Calculated properties

Within vdW-DF, RbAgAu2Se2 [C2/m] (remark: doubtful: it relaxed to a cell whose proportions differ from the given one's by over 8%) is found to have a K_0 of 18 GPa. A Fe substitutional on Mn in manganese aluminum (MnAl) [Pm-3m, no. 221] (1 out of 16) was studied in HSE12s, where its near-Fermi-level density of states (DOS, window half-width ≈ 0.4 eV) equals 0.309 states/eV per atom, its spin polarization near E_F equals -33.40 %, its total magnetization of the cell equals 59.83 Bohr magnetons and its highest spin moment of any atom equals 4.213 Bohr magnetons. Ba4Pt4Ga6SnPb [P1] was studied in N12 (remark: doubtful: it includes the strain energy of another functional's geometry), where its mixing enthalpy with respect to Cm Ba2Pt2Ga3Sn and Cm Ba2Pt2Ga3Pb equals 0.241 meV per atom. Ta3Si5C8 [Pm, no. 6] was studied in BEEF-vdW, where its near-Fermi-level density of states (DOS, window half-width ≈ 0.4 eV) equals 0.334 states/eV per atom. Within GGA-PBEsol, the (100) facet of Rh3GeBi2 [Cmc21, no. 36] (t_film = 5.8 Å) is found to have a surface energy γ of 0.90 J/m². Within GGA-PBEsol, the (100) facet of RuTiSi [Pnma, no. 62] (t_film = 12.1 Å) is found to have a surface energy γ of 2.78 J/m². The (001) facet of Ni5Fe2 [C2/c, no. 15] (t_film = 12.7 Å) was studied in GGA-PBEsol, where its surface energy γ equals 2.80 J/m². The (100) surface of Sc5AsTe5 [C2/m] (12.0 Å film) was studied in LDA, where its work function equals 4.21 eV.